Calculated properties

PBEsol+U predicts that barium tin vanadium oxide (BaSnV₂O₈) [No. 164] has a lowest ω_opt(Γ) (< 0 if imaginary) of -45.22 1/cm, an average high-frequency dielectric constant of 3.635, a direction-averaged n(0) of 1.907 and a Δn (n_e − n_o) of -0.057.
PET-MAD-S 1.6 (machine-learned potential) gives VRh3 [Pm-3m] a lowest ω_opt(Γ) (< 0 if imaginary) of 148.3 1/cm.